crystal	symmetry	system	method	computed VBM–CBM gap [eV]
Mn3Pt5	P2/m	+1% biaxial strain in the (001) plane, other dimensions held	HSE	0.00
C2H8IN	No. 12	-	GLLB-SC	7.72